{"formula": "a-HfO₂ slab with 6.7 surface OH per nm²", "case": "reaction O-H* + HfCp(OMe)3 → O-Hf(OMe)3* + CpH (HfCp(OMe)3 = (cyclopentadienyl)trimethoxohafnium) at a full inhibitor layer of bis(dimethylamino)dimethylsilane (bound by SiMe2(NMe2)2 + H* → SiC4H12N* + C2H7N; 1.7 per nm²), less one molecule per cell,, 1.19 nm² cell", "xc": "HSE06-D3(BJ)//r2SCAN+rVV10", "remark": "not checked against measurements; a higher saddle may lie on the way; one patch of a glass that a learned potential made", "energy of the transition state with respect to the separated reactants [eV]": -0.72, "ΔE‡ (from the adsorbed state) [eV]": 1.29, "TS energy on the inhibited surface relative to that on the uninhibited surface, each at its best site [eV]": 0.88}
{"formula": "NH₂/NH-terminated amorphous Si₃N₄ (4.3 NH₂/nm², 4.3 NH/nm²)", "case": "reaction [C2H3O2]* + Hf(NO3)4 → NO3* + [C2H3O2]Hf(NO3)3 at a full inhibitor layer of acetic acid (bound by AcOH + NH2* → C2H3O2* + NH3; 4.3 per nm²), 1.16 nm² cell", "xc": "r2SCAN+rVV10", "remark": "not checked against measurements; from a constrained structure, not a true saddle; its edge-sharing tetrahedra may be unusually reactive; one patch of a glass that a learned potential made; the slab has a lower form", "energy of the transition state with respect to the separated reactants [eV]": 1.36, "ΔE‡ (from the adsorbed state) [eV]": 2.71}
{"formula": "phosphosilicate glass with one P to eight Si (modelled as Si32P4O74)", "case": "reaction Si-O + H2O → Si-OH + H-O of one molecule with one Si-O bond, lowest found in a search over such bonds", "xc": "r2SCAN+rVV10", "remark": "barely checked against measurements; the glass is a bond-switching model; probably about 0.2 eV too low, to judge by coupled cluster on molecules", "TS energy (relative to the isolated molecule and bare glass) [eV]": 0.20}
{"formula": "a-Al₂O₃ slab with 7.2 surface OH per nm²", "case": "reaction O-H* + GaCl3 → O-GaCl2* + HCl, 1.11 nm² cell", "xc": "r2SCAN+rVV10", "remark": "this method missed its lab check on barriers; one patch of a glass that a learned potential made; other bonds change too; the saddle covers only part of the step; the slab has a lower form", "energy of the transition state with respect to the separated reactants [eV]": -0.97}
{"formula": "organosilica glass (SiCOH) with Si:CH3 = 3:1 (model composition Si₃₀C₁₀O₅₅H₃₀)", "case": "reaction Si-CH3 + NH3 → Si-NH2 + CH4 of one molecule with one Si-CH3 bond, lowest found in a search over such bonds", "xc": "r2SCAN on r2SCAN+rVV10 geometries", "remark": "barely checked against measurements; the glass is a bond-switching model; probably about 0.2 eV too low, to judge by coupled cluster on molecules", "TS energy (relative to the isolated molecule and bare glass) [eV]": 2.04}
{"formula": "a-SiO₂ slab with 4.1 surface OH per nm²", "case": "reaction [C2H3O2]* + HfCpCl3 → Cl* + [C2H3O2]Hf(C5H5)Cl2 (HfCpCl3 = trichloro(cyclopentadienyl)hafnium) at a full inhibitor layer of acetic acid (bound by AcOH + OH* → C2H3O2* + H2O; 3.4 per nm²), 1.45 nm² cell", "xc": "ωB97M-V//r2SCAN+rVV10", "remark": "not checked against measurements; an unconfirmed saddle; one patch of a glass that a learned potential made; the slab has a lower form", "energy of the transition state with respect to the separated reactants [eV]": -0.03, "ΔE‡ (from the adsorbed state) [eV]": 0.98}
{"formula": "OH-terminated wz-CoO(0001), 5.7 bridge-bonded OH per nm², a model for cobalt's native oxide", "case": "reaction [C4H9S]* + Ru(EtCp)2 → EtCp* + [C4H9S]Ru(EtCp) (Ru(EtCp)2 = bis(ethylcyclopentadienyl)ruthenium) at a full inhibitor layer of butanethiol (bound by BuSH + OH* → C4H9S* + H2O; 5.7 per nm²), 1.40 nm² cell", "xc": "rev-vdW-DF2//r2SCAN+rVV10", "remark": "not checked against measurements; a structure isn't fully relaxed; from a constrained structure, not a true saddle; this method nearly closes the oxide's gap", "energy of the transition state with respect to the separated reactants [eV]": 9.42, "ΔE‡ (from the adsorbed state) [eV]": 9.87}
{"formula": "clean (100) surface of TiN", "case": "reaction Ru(EtCp)2 → C14H17Ru* + H* (by C-H scission, on the surface's metal atoms; Ru(EtCp)2 = bis(ethylcyclopentadienyl)ruthenium) at a full inhibitor layer of hexamethyldisilazane (bound by SiMe3(NHSiMe3) → Si2C6H18N* + ½ H2; 1.7 per nm²), less one molecule per cell,, 1.78 nm² cell", "xc": "r2SCAN+rVV10", "remark": "not checked against measurements; from a constrained structure, not a true saddle", "energy of the transition state with respect to the separated reactants [eV]": -0.22, "ΔE‡ (from the adsorbed state) [eV]": 1.11, "TS energy on the inhibited surface relative to that on the uninhibited surface, each at its best site [eV]": -0.55}
{"formula": "amorphous Si2N2O", "case": "reaction Si-O + HF → Si-F + H-O of one molecule with one Si-O bond, at one 1.63 Å bond picked for a low transition state, with the attacked Si bonded to 3 O and 1 N, and the leaving O to 2 Si at an angle of 122° to the bond", "xc": "PBE0-D3(BJ) on r2SCAN+rVV10 geometries", "remark": "barely checked against measurements; a learned potential made the glass; probably about 0.2 eV too low, to judge by coupled cluster on molecules; the attacked bond doesn't fully break", "TS energy (relative to the isolated molecule and bare glass) [eV]": 0.42, "energy barrier relative to the most stable pre-reaction complex at the bond [eV]": 0.90}
{"formula": "a-TiO₂ slab with 4.1 surface OH per nm²", "case": "reaction [C4H12NSi]* + Ru(tmm)(CO)3 → [C4H12NSi]Ru(tmm)(CO)2* + CO (Ru(tmm)(CO)3 = tricarbonyl(trimethylenemethane)ruthenium) at a full inhibitor layer of bis(dimethylamino)dimethylsilane (bound by SiMe2(NMe2)2 + H* → SiC4H12N* + C2H7N; 2.0 per nm²), 1.46 nm² cell", "xc": "rev-vdW-DF2//r2SCAN+rVV10", "remark": "not checked against measurements; an unconfirmed saddle; one patch of a glass that a learned potential made", "energy of the transition state with respect to the separated reactants [eV]": 1.36, "ΔE‡ (from the adsorbed state) [eV]": 1.85}
{"formula": "hydroxylated monoclinic ZrO₂(1̄11) with 4.5 bridging OH nm⁻²", "case": "reaction O-H* + HfCl4 → O-HfCl3* + HCl at a full inhibitor layer of butanal (bound by butanal + H* → C4H9O*; 3.0 per nm²), less one molecule per cell,, 1.33 nm² cell", "xc": "HSE06-D3(BJ)//r2SCAN+rVV10", "remark": "not checked against measurements; from a constrained structure, not a true saddle; the true top may be higher", "energy of the transition state with respect to the separated reactants [eV]": -2.88, "ΔE‡ (from the adsorbed state) [eV]": 0.46, "TS energy on the inhibited surface relative to that on the uninhibited surface, each at its best site [eV]": -0.08}
{"formula": "amorphous MoO3 with 4.1 OH per nm² (a model of molybdenum's native oxide)", "case": "reaction O-H* + Hf(MeCp)2Me(OMe) → O-Hf(MeCp)2(OMe)* + CH4 (Hf(MeCp)2Me(OMe) = methoxo(methyl)bis(methylcyclopentadienyl)hafnium), 1.46 nm² cell", "xc": "HSE06-D3(BJ)//r2SCAN+rVV10", "remark": "r2SCAN+rVV10 missed its lab check on barriers; from a constrained structure, not a true saddle; one patch of a glass that a learned potential made", "energy of the transition state with respect to the separated reactants [eV]": 0.06}
{"formula": "bare Mo(110)", "case": "reaction MoO2Cl2 → MoOCl2* + O* at a full inhibitor layer of butanal (bound by butanal → C4H7O* + ½ H2; 5.9 per nm²), less one molecule per cell,, 1.54 nm² cell", "xc": "r2SCAN+rVV10", "remark": "not checked against measurements; a higher saddle may lie on the way; the inhibitors move aside, over an unknown barrier", "energy of the transition state with respect to the separated reactants [eV]": -2.62, "TS energy on the inhibited surface relative to that on the uninhibited surface, each at its best site [eV]": 2.55}
{"formula": "chlorine-terminated Si(001)-2×1 surface with SB steps in the rebonded configuration", "case": "reaction SiH3(g) + Cl* → SiH3Cl(g) (abstraction by a radical) at a surface Si atom that is rebonded to a step, 4.73 nm² cell", "xc": "r2SCAN+rVV10", "remark": "this method missed its lab check on barriers; a barrierless path may exist", "ETS − E(separated reactants) [eV]": -0.57, "Ea,rev (from adsorbed products) [eV]": 0.29, "maximum uphill energy along the full pathway through desorption, from any state to any later one [eV]": 0.37}
{"formula": "clean TiSi₂(001) with the C54 structure", "case": "reaction Mo(MeCp)(CO)2(NO) → Mo(MeCp)(CO)2* + NO* (Mo(MeCp)(CO)2(NO) = dicarbonyl(methylcyclopentadienyl)(nitrosyl)molybdenum), 1.57 nm² cell", "xc": "rev-vdW-DF2//r2SCAN+rVV10", "remark": "r2SCAN+rVV10 missed its lab check on barriers; from a constrained structure, not a true saddle; the slab has a lower form", "energy of the transition state with respect to the separated reactants [eV]": -3.97}
{"formula": "amorphous Si₃₆O₇₅H₆ cell representing SiO₂ with one OH per six silicon atoms", "case": "reaction Si-O + HCl → Si-Cl + H-O of one molecule with one Si-O bond, lowest found in a search over such bonds", "xc": "r2SCAN+rVV10", "remark": "barely checked against measurements; the glass is a bond-switching model; probably about 0.2 eV too low, to judge by coupled cluster on molecules; a higher saddle may lie on the way", "TS energy (relative to the isolated molecule and bare glass) [eV]": 0.63}
{"formula": "clean (0001) surface of ruthenium", "case": "reaction [C6H5N]H* + Ru(EtCp)(dmpd) → [C6H5N]Ru(EtCp)* + Hdmpd (Ru(EtCp)(dmpd) = (2,4-dimethylpentadienyl)(ethylcyclopentadienyl)ruthenium) at a full inhibitor layer of aniline (bound by aniline → C6H6N* + ½ H2; 1.9 per nm²), 1.57 nm² cell", "xc": "r2SCAN+rVV10", "remark": "not checked against measurements", "energy of the transition state with respect to the separated reactants [eV]": 1.06, "ΔE‡ (from the adsorbed state) [eV]": 2.15, "ΔEr for forming the adsorbed products from the non-interacting reactants [eV]": 0.54, "overall reaction energy, separated reactants to separated products [eV]": -0.93}
{"formula": "a-Ta₂O₅ slab with 4.7 surface OH per nm²", "case": "reaction O-H* + Hf(NMe2)4 → O-Hf(NMe2)3* + HNMe2 (Hf(NMe2)4 = tetrakis(dimethylamido)hafnium) at a full inhibitor layer of acetic acid (bound by AcOH + OH* → C2H3O2* + H2O; 3.9 per nm²), less one molecule per cell,, 1.27 nm² cell", "xc": "rev-vdW-DF2//r2SCAN+rVV10", "remark": "not checked against measurements; from a constrained structure, not a true saddle; one patch of a glass that a learned potential made; the slab has a lower form", "energy of the transition state with respect to the separated reactants [eV]": -1.33}
{"formula": "clean (111) surface of copper", "case": "reaction [Cl]* + Ru(EtCp)2 → EtCp* + [Cl]Ru(EtCp) (Ru(EtCp)2 = bis(ethylcyclopentadienyl)ruthenium) at a full inhibitor layer of trichloro(propyl)silane (bound by Si(nPr)Cl3 → SiC3H7Cl2* + Cl*; 2.0 per nm²), less one molecule per cell,, 1.48 nm² cell", "xc": "optB88-vdW//r2SCAN+rVV10", "remark": "not checked against measurements; a lower path may exist; from a constrained structure, not a true saddle; the products lie above the transition state", "energy of the transition state with respect to the separated reactants [eV]": 1.05}
{"formula": "clean (110) surface of tungsten", "case": "reaction Mo(MeCp)(CO)2(NO) → Mo(MeCp)(CO)(NO)* + CO* (Mo(MeCp)(CO)2(NO) = dicarbonyl(methylcyclopentadienyl)(nitrosyl)molybdenum) at a full inhibitor layer of (dimethylamino)trimethylsilane (bound by SiMe3(NMe2) → SiC5H14N* + ½ H2; 2.0 per nm²), 1.48 nm² cell", "xc": "r2SCAN+rVV10", "remark": "not checked against measurements; from a constrained structure, not a true saddle; the inhibitors move aside, over an unknown barrier; the top may be a constrained point on the way into the layer", "energy of the transition state with respect to the separated reactants [eV]": -0.09, "TS energy on the inhibited surface relative to that on the uninhibited surface, each at its best site [eV]": 6.52}
{"formula": "borosilicate glass (Si₃₀B₈O₇₂ model, Si:B = 15:4)", "case": "reaction B-O + NH3 → B-NH2 + H-O of one molecule with one B-O bond, mean over 3 typical bonds", "xc": "r2SCAN on r2SCAN+rVV10 geometries", "remark": "barely checked against measurements; the glass is a bond-switching model; probably about 0.2 eV too low, to judge by coupled cluster on molecules", "TS energy (relative to the isolated molecule and bare glass) [eV]": 1.00}
{"formula": "amorphous SiCN:H with a hydrogen content of 39 at.% (simulation cell Si₃₆N₂₂C₂₈H₅₄)", "case": "reaction Si-C + H2O → Si-OH + H-C of one molecule with one Si-C bond, at one 1.89 Å bond picked for a low product, with the attacked Si bonded to 1 H, 1 N and 2 C, and the leaving C to 1 H and 3 Si at angles of 90°, 110° and 146° to the bond", "xc": "r2SCAN+rVV10", "remark": "barely checked against measurements; the glass is a bond-switching model; probably about 0.2 eV too low, to judge by coupled cluster on molecules", "TS energy (relative to the isolated molecule and bare glass) [eV]": 1.35, "energy barrier relative to the most stable pre-reaction complex at the bond [eV]": 1.77}
{"formula": "borophosphosilicate glass with three B and two P to 14 Si (modelled as Si28B6P4O75)", "case": "reaction Si-O + H2O → Si-OH + H-O of one molecule with one Si-O bond, at one 1.62 Å bond picked as typical, with the attacked Si bonded to 4 O, and the leaving O to 2 Si at an angle of 143° to the bond", "xc": "PBE0-D3(BJ) on r2SCAN+rVV10 geometries", "remark": "barely checked against measurements; the glass is a bond-switching model; probably about 0.2 eV too low, to judge by coupled cluster on molecules", "TS energy (relative to the isolated molecule and bare glass) [eV]": 1.38, "energy barrier relative to the most stable pre-reaction complex at the bond [eV]": 1.60}
{"formula": "HfAl₂O₅ glass", "case": "reaction Al-O + NH3 → Al-NH2 + H-O of one molecule with one Al-O bond, at one 1.8 Å bond picked for a low transition state, with the attacked Al bonded to 4 O, and the leaving O to 3 Al at angles of 120° and 131° to the bond", "xc": "rev-vdW-DF2 on r2SCAN+rVV10 geometries", "remark": "barely checked against measurements; a learned potential made the glass; other bonds change too; probably about 0.2 eV too low, to judge by coupled cluster on molecules; the search is unsure in glasses with a metal; includes a lasting rearrangement of the glass", "TS energy (relative to the isolated molecule and bare glass) [eV]": 0.89}